DFT results

| formula | symmetry | case | theory | result |
|---|---|---|---|---|
| Heusler Co₂FeGe | Fm3̄m, #225 | temp. 600 K | r²SCAN | size of cubic forces relative to harmonic forces in per cent for classical thermal motion 21; four-phonon share of heat-carrying phonon scattering in per cent 26; tunnelling contribution as a percentage of thermal conductivity 3 |
| BaMg₂BiSb | P3m1, #156 | temp. 600 K | r²SCAN+rVV10 | size of cubic forces relative to harmonic forces in per cent for classical thermal motion 29; four-phonon share of heat-carrying phonon scattering in per cent 18; tunnelling contribution as a percentage of thermal conductivity 2 |
| Cu₉SbAs₂S₁₂ | I4̄2m, #121 | temp. 300 K | r²SCAN | size of cubic forces relative to harmonic forces in per cent for classical thermal motion 24; four-phonon share of heat-carrying phonon scattering in per cent 15 |
| CrIrF₆ | R3̄, #148 | temp. 600 K | r²SCAN+U | size of cubic forces relative to harmonic forces in per cent for classical thermal motion 24; four-phonon share of heat-carrying phonon scattering in per cent 12; tunnelling contribution as a percentage of thermal conductivity 6 |
| Pt2AuS4 | P2/m | at 300 K | r²SCAN | size of cubic forces relative to harmonic forces in per cent for classical thermal motion 14; four-phonon share of heat-carrying phonon scattering in per cent 14; tunnelling contribution as a percentage of thermal conductivity 12 |
| TaRhSn | F-43m | at 300 K | r²SCAN | size of cubic forces relative to harmonic forces in per cent for classical thermal motion 12; four-phonon share of heat-carrying phonon scattering in per cent 3; tunnelling contribution as a percentage of thermal conductivity 0.00 |
| Cr(SO₄)F | P1̄, #2 | temp. 300 K | r²SCAN+U | size of cubic forces relative to harmonic forces in per cent for classical thermal motion 13; four-phonon share of heat-carrying phonon scattering in per cent 26; tunnelling contribution as a percentage of thermal conductivity 6 |
| AgGa₅Se₈ | C2, #5 | temp. 600 K | r²SCAN | size of cubic forces relative to harmonic forces in per cent for classical thermal motion 26; four-phonon share of heat-carrying phonon scattering in per cent 23; tunnelling contribution as a percentage of thermal conductivity 12 |
| NiGeF₆ | R3̄, #148 | temp. 300 K | r²SCAN+U | size of cubic forces relative to harmonic forces in per cent for classical thermal motion 16; four-phonon share of heat-carrying phonon scattering in per cent 10; tunnelling contribution as a percentage of thermal conductivity 3 |
| ErSeI | Pmmn | at 300 K | r²SCAN+rVV10 | size of cubic forces relative to harmonic forces in per cent for classical thermal motion 19; four-phonon share of heat-carrying phonon scattering in per cent 17; tunnelling contribution as a percentage of thermal conductivity 2 |
| Mg₃ZnO₄ | R3̄m, #166 | temp. 300 K | r²SCAN | size of cubic forces relative to harmonic forces in per cent for classical thermal motion 14; four-phonon share of heat-carrying phonon scattering in per cent 10; tunnelling contribution as a percentage of thermal conductivity 4 |
| SnSiS₃ | P2₁/c, #14 | temp. 300 K | r²SCAN+rVV10 | size of cubic forces relative to harmonic forces in per cent for classical thermal motion 17; four-phonon share of heat-carrying phonon scattering in per cent 15; tunnelling contribution as a percentage of thermal conductivity 12 |
| Hf₂ON₂ | I4/mmm, #139 | temp. 300 K | r²SCAN | size of cubic forces relative to harmonic forces in per cent for classical thermal motion 13; four-phonon share of heat-carrying phonon scattering in per cent 9; tunnelling contribution as a percentage of thermal conductivity 1 |
| FeCo | Fd3̄m, #227 | temp. 600 K | r²SCAN | size of cubic forces relative to harmonic forces in per cent for classical thermal motion 17; four-phonon share of heat-carrying phonon scattering in per cent 30; tunnelling contribution as a percentage of thermal conductivity 2 |
| copper indium telluride | Pmn2₁, #31 | temp. 300 K | r²SCAN+rVV10 | size of cubic forces relative to harmonic forces in per cent for classical thermal motion 23; four-phonon share of heat-carrying phonon scattering in per cent 16; tunnelling contribution as a percentage of thermal conductivity 1 |
| dibarium trisilicate | P2₁/c, #14 | temp. 600 K | r²SCAN | size of cubic forces relative to harmonic forces in per cent for classical thermal motion 20; four-phonon share of heat-carrying phonon scattering in per cent 24; tunnelling contribution as a percentage of thermal conductivity 51 |
| YPSe₂S₂ | P1̄, #2 | temp. 600 K | r²SCAN+rVV10 | size of cubic forces relative to harmonic forces in per cent for classical thermal motion 24; four-phonon share of heat-carrying phonon scattering in per cent 12; tunnelling contribution as a percentage of thermal conductivity 12 |
| Sr₂SnO(PO₄)₂ | C2/c, #15 | temp. 300 K | r²SCAN | size of cubic forces relative to harmonic forces in per cent for classical thermal motion 14; four-phonon share of heat-carrying phonon scattering in per cent 16; tunnelling contribution as a percentage of thermal conductivity 25 |
| BaMn(BO₃)₂ | R3̄, #148 | temp. 300 K | r²SCAN+U | size of cubic forces relative to harmonic forces in per cent for classical thermal motion 14; four-phonon share of heat-carrying phonon scattering in per cent 10; tunnelling contribution as a percentage of thermal conductivity 4 |
| Ga2SnTe | I-42d | at 300 K | r²SCAN+rVV10 | size of cubic forces relative to harmonic forces in per cent for classical thermal motion 19; four-phonon share of heat-carrying phonon scattering in per cent 13; tunnelling contribution as a percentage of thermal conductivity 2 |
| CeSe₂S | P2₁/m, #11 | temp. 300 K | r²SCAN+rVV10 | size of cubic forces relative to harmonic forces in per cent for classical thermal motion 20; four-phonon share of heat-carrying phonon scattering in per cent 20; tunnelling contribution as a percentage of thermal conductivity 4 |
| Ag₂BeSnS₄ | I4̄2m, #121 | temp. 300 K | r²SCAN | size of cubic forces relative to harmonic forces in per cent for classical thermal motion 20; four-phonon share of heat-carrying phonon scattering in per cent 27; tunnelling contribution as a percentage of thermal conductivity 15 |
| Ba₂SrY₂Cu₂PtO₁₀ | C2/m, #12 | temp. 300 K | r²SCAN | size of cubic forces relative to harmonic forces in per cent for classical thermal motion 16; four-phonon share of heat-carrying phonon scattering in per cent 8; tunnelling contribution as a percentage of thermal conductivity 10 |
| MnRuSe₂ | P4̄m2, #115 | temp. 300 K | r²SCAN+rVV10 | size of cubic forces relative to harmonic forces in per cent for classical thermal motion 20; four-phonon share of heat-carrying phonon scattering in per cent 7; tunnelling contribution as a percentage of thermal conductivity 1 |